Formula, Space group, Case, Theory, Remark, Result
"one Al adatom on 2% biaxially tensile-strained free-standing monolayer 1H-MoS2 with two S vacancies, one on each face, as near as they can be", -, -, RPBE on r2SCAN+rVV10 geometries, not checked against measurements, penetration barrier through the sheet from the most stable site 1.91 eV
Mo(CO)5(ads) → Mo(CO)4(ads) + CO(ads) on hexagonal MoSi2(10-11) (Si termination), -, -, harmonic transition-state theory on r2SCAN+rVV10//rev-vdW-DF2, the same calculation in rev-vdW-DF2 missed its lab check on barriers, "common logarithm of the rate constant of the back reaction in s⁻¹ per site, at 300 °C and unit coverages 3.0"
gas-phase dissociation SiCl(OMe)⁻ → Si(OMe)⁻ + Cl, -, -, ωB97M-V//ωB97X-D3(BJ), not checked against measurements, D(0 K) 4.71 eV
amorphous InGaZnO4, -, "O atom (bonded to 2 In and 1 Zn; 3.20 Å from the defect) at an O vacancy (charge +2; the missing O was bonded to 2 In, 1 Ga and 1 Zn; nearest metals Zn at 2.5 Å, In at 2.5 Å, Ga at 2.7 Å, In at 2.8 Å and Zn at 3.1 Å)", LAK on r2SCAN geometries, such values missed their lab check; a learned potential made the glass, nuclear quadrupole coupling constant C_Q of ¹⁷O 5.07 MHz
CH4* → CH3* + H* on Mo(110) at a CH3 precoverage of 7.1 nm⁻², -, supercell area of 1.12 nm², RPBE//rev-vdW-DF2, not checked against measurements, reaction energy at infinite separation of the adsorbed species 0.62 eV
the reaction SiClCH3* → CH3* + SiCl* on Ni(111), -, -, r2SCAN+rVV10//rev-vdW-DF2, not checked against measurements, reaction energy at infinite separation of the adsorbed species 0.15 eV
AlSb, "F-43m, #216", interstitial chromium atom (Cr_i), r2SCAN+rVV10 with HSE06 band edges, "a lower state may be missing; spin-orbit coupling matters here, and is left out; less sure for a partly filled d or f shell; a charge may not be stable", transition level ε(+2/+1) measured from the VBM 0.03 eV; transition level ε(+2/+1) measured down from the CBM 1.73 eV
dissociative ionization of gas-phase RuF(CO)2 by electron impact to give Ru(CO)2⁺ + F + 2e⁻, -, -, CCSD(T)//ωB97X-D3(BJ), not checked against measurements, thermodynamic threshold (T = 0 K) 12.34 eV